Simulation summary

Compound & Space group & Method & Result \\
\hline
TiCo$_{6}$As$_{4}$ & P-6m2 & DFT-r2SCAN & mean net atomic charge of Ti from Bader analysis 1.45 e; mean net atomic charge of Co from Bader analysis 0.10 e; mean net atomic charge of As from Bader analysis -0.52 e \\
Ba$_{4}$SrAu & P2$_{1}$/m & DFT-r2SCAN & mean net atomic charge of Ba from Bader analysis 0.61 e; mean net atomic charge of Sr from Bader analysis -0.60 e; mean net atomic charge of Au from Bader analysis -1.86 e \\
Ca2FeGe2 & C2/m & DFT-r2SCAN & mean net atomic charge of Ca from Bader analysis 1.35 e; mean net atomic charge of Fe from Bader analysis 0.00 e; mean net atomic charge of Ge from Bader analysis -1.35 e \\
C$_{12}$H$_{8}$CoN$_{4}$ & C2/c & r²SCAN+rVV10 & mean net atomic charge of Co from Bader analysis 1.27 e; mean net atomic charge of C from Bader analysis 0.13 e; mean net atomic charge of N from Bader analysis -0.85 e; mean net atomic charge of H from Bader analysis 0.08 e \\
NaLiMn$_{2}$Br$_{6}$ & R3 & r²SCAN+U+rVV10 & mean net atomic charge of Na from Bader analysis 0.87 e; mean net atomic charge of Li from Bader analysis 0.91 e; mean net atomic charge of Mn from Bader analysis 1.37 e; mean net atomic charge of Br from Bader analysis -0.75 e \\
LiSrBrCl$_{2}$ & P2$_{1}$/m & r²SCAN+rVV10 & mean net atomic charge of Li from Bader analysis 0.91 e; mean net atomic charge of Sr from Bader analysis 1.62 e; mean net atomic charge of Br from Bader analysis -0.82 e; mean net atomic charge of Cl from Bader analysis -0.86 e \\
Ac$_{2}$H$_{2}$SeS & P-3m1 & DFT-r2SCAN & mean net atomic charge of Ac from Bader analysis 2.03 e; mean net atomic charge of H from Bader analysis -0.67 e; mean net atomic charge of Se from Bader analysis -1.33 e; mean net atomic charge of S from Bader analysis -1.39 e \\
Hf$_{2}$Ir$_{5}$Ge & Pbam & DFT-r2SCAN & mean net atomic charge of Hf from Bader analysis 1.90 e; mean net atomic charge of Ir from Bader analysis -0.83 e; mean net atomic charge of Ge from Bader analysis 0.37 e \\
Sr$_{2}$RhPt$_{3}$In$_{4}$ & P-4m2 & DFT-r2SCAN & mean net atomic charge of Sr from Bader analysis 1.45 e; mean net atomic charge of Rh from Bader analysis -0.70 e; mean net atomic charge of Pt from Bader analysis -1.34 e; mean net atomic charge of In from Bader analysis 0.46 e \\
Cl6 Cs2 K1 Pu1 & P2$_1$/c & r²SCAN+U & mean net atomic charge of Cs from Bader analysis 0.89 e; mean net atomic charge of K from Bader analysis 0.86 e; mean net atomic charge of Pu from Bader analysis 2.06 e; mean net atomic charge of Cl from Bader analysis -0.78 e \\
BaPt$_{2}$Ga$_{3}$ & Cmcm & DFT-r2SCAN & mean net atomic charge of Ba from Bader analysis 1.21 e; mean net atomic charge of Pt from Bader analysis -1.07 e; mean net atomic charge of Ga from Bader analysis 0.31 e \\
Co$_{7}$Ga & Fm-3m & DFT-r2SCAN & mean net atomic charge of Co from Bader analysis -0.04 e; mean net atomic charge of Ga from Bader analysis 0.25 e \\
AgScP$_{2}$Se$_{6}$ & P-31c & r²SCAN+rVV10 & mean net atomic charge of Ag from Bader analysis 0.37 e; mean net atomic charge of Sc from Bader analysis 1.78 e; mean net atomic charge of P from Bader analysis 0.42 e; mean net atomic charge of Se from Bader analysis -0.50 e \\
K2U3N6 & C2/m & DFT-r2SCAN & mean net atomic charge of K from Bader analysis 0.81 e; mean net atomic charge of U from Bader analysis 2.42 e; mean net atomic charge of N from Bader analysis -1.48 e \\
Cs$_{3}$AuPb$_{4}$ & Pmmn & DFT-r2SCAN & mean net atomic charge of Cs from Bader analysis 0.72 e; mean net atomic charge of Au from Bader analysis -0.75 e; mean net atomic charge of Pb from Bader analysis -0.35 e \\
Cs$_{2}$Ag$_{2}$ThS$_{4}$ & C2/m & r²SCAN+rVV10 & mean net atomic charge of Cs from Bader analysis 0.79 e; mean net atomic charge of Ag from Bader analysis 0.31 e; mean net atomic charge of Th from Bader analysis 2.34 e; mean net atomic charge of S from Bader analysis -1.13 e \\
VO(S2O7)(SO4) & P-1 & r²SCAN+rVV10 & mean net atomic charge of V from Bader analysis 2.33 e; mean net atomic charge of S from Bader analysis 4.01 e; mean net atomic charge of O from Bader analysis -1.20 e \\
InTiSe$_{2}$ & P-6m2 & DFT-r2SCAN & mean net atomic charge of In from Bader analysis 0.33 e; mean net atomic charge of Ti from Bader analysis 1.59 e; mean net atomic charge of Se from Bader analysis -0.96 e \\
ZnRu2O6 & P42/mnm & DFT-r2SCAN & mean net atomic charge of Zn from Bader analysis 1.46 e; mean net atomic charge of Ru from Bader analysis 2.16 e; mean net atomic charge of O from Bader analysis -0.96 e \\
Sr$_{6}$N$_{2}$Po$_{3}$ & I4/mmm & r²SCAN+rVV10 & mean net atomic charge of Sr from Bader analysis 1.41 e; mean net atomic charge of N from Bader analysis -1.99 e; mean net atomic charge of Po from Bader analysis -1.48 e \\
FrBrCl & I4/mmm & r²SCAN+rVV10 & mean net atomic charge of Fr from Bader analysis 0.87 e; mean net atomic charge of Br from Bader analysis -0.16 e; mean net atomic charge of Cl from Bader analysis -0.71 e \\
CoPtTe4 & P2/m & r²SCAN+rVV10 & mean net atomic charge of Co from Bader analysis 0.14 e; mean net atomic charge of Pt from Bader analysis -0.47 e; mean net atomic charge of Te from Bader analysis 0.08 e \\
Mg$_{3}$Cu$_{2}$Zn$_{9}$ & Immm & DFT-r2SCAN & mean net atomic charge of Mg from Bader analysis 1.58 e; mean net atomic charge of Cu from Bader analysis -0.56 e; mean net atomic charge of Zn from Bader analysis -0.40 e \\
Cu$_{2}$UO$_{2}$(AsO$_{4}$)$_{2}$ & C2/m & r²SCAN+U & mean net atomic charge of Cu from Bader analysis 1.32 e; mean net atomic charge of U from Bader analysis 3.13 e; mean net atomic charge of As from Bader analysis 2.88 e; mean net atomic charge of O from Bader analysis -1.15 e \\
Y$_{6}$CoPt$_{2}$ & P2$_{1}$/c & DFT-r2SCAN & mean net atomic charge of Y from Bader analysis 1.27 e; mean net atomic charge of Co from Bader analysis -2.19 e; mean net atomic charge of Pt from Bader analysis -2.73 e \\
Ta$_{3}$Nb$_{4}$W$_{4}$ & C2/m & DFT-r2SCAN & mean net atomic charge of Ta from Bader analysis 0.27 e; mean net atomic charge of Nb from Bader analysis 0.43 e; mean net atomic charge of W from Bader analysis -0.63 e \\
HfTi$_{5}$Ru$_{4}$ & P4/mmm & DFT-r2SCAN & mean net atomic charge of Hf from Bader analysis -0.25 e; mean net atomic charge of Ti from Bader analysis 1.27 e; mean net atomic charge of Ru from Bader analysis -1.52 e \\
Tb$_{5}$Pd$_{2}$In$_{4}$ & Pbam & DFT-r2SCAN & mean net atomic charge of Tb from Bader analysis 1.39 e; mean net atomic charge of Pd from Bader analysis -1.50 e; mean net atomic charge of In from Bader analysis -0.99 e \\
Hf2IrZn & P4/mmm & DFT-r2SCAN & mean net atomic charge of Hf from Bader analysis 1.50 e; mean net atomic charge of Ir from Bader analysis -1.99 e; mean net atomic charge of Zn from Bader analysis -1.00 e \\
C5H6AgN3O3 & P1 & r²SCAN+rVV10 & mean net atomic charge of Ag from Bader analysis 0.64 e; mean net atomic charge of C from Bader analysis 0.29 e; mean net atomic charge of O from Bader analysis -0.57 e; mean net atomic charge of N from Bader analysis -0.55 e; mean net atomic charge of H from Bader analysis 0.21 e \\
Bi16O25 & I-42m & DFT-r2SCAN & mean net atomic charge of Bi from Bader analysis 1.92 e; mean net atomic charge of O from Bader analysis -1.23 e \\
Y$_{2}$Sc$_{3}$Ga$_{4}$ & P2$_{1}$/c & DFT-r2SCAN & mean net atomic charge of Y from Bader analysis 1.59 e; mean net atomic charge of Sc from Bader analysis 1.46 e; mean net atomic charge of Ga from Bader analysis -1.89 e \\